At the transition-state theory on HSE06-D3(BJ)//r2SCAN+rVV10 level, the reaction HfCl4 → HfCl3* + Cl* (opening one of the surface's Si-O bonds) on α-cristobalite SiO2(101) with 4.9 Si-H per nm² (1.63 nm² cell, gas at 10 Pa) (remark: r2SCAN+rVV10 missed its lab check on sticking probabilities; with estimated vibrations) shows a log10(k/s⁻¹) from the adsorbed state at 250 °C of -2.1. According to transition-state theory on optB88-vdW//r2SCAN+rVV10, the reaction N-H* + Ru(tmm)(CO)3 → N-Ru(CO)3(tmm·H)* (Ru(tmm)(CO)3 = tricarbonyl(trimethylenemethane)ruthenium) at a full inhibitor layer of butylamine (bound by BuNH2 → C4H11N*; 1.7 per nm²), less one molecule per cell, on NH$_2$/NH-terminated amorphous Si$_3$N$_4$ (4.3 NH$_2$/nm², 4.3 NH/nm²) (surface cell area 1.16 nm², p = 10 Pa) (remark: not checked against measurements; a lower path may exist; from a constrained structure, not a true saddle; its edge-sharing tetrahedra may be unusually reactive; one patch of a glass that a learned potential made; the slab has a lower form; the true top may be higher; with estimated vibrations) has a log10(k/s⁻¹) from the adsorbed state at 250 °C of 4.5.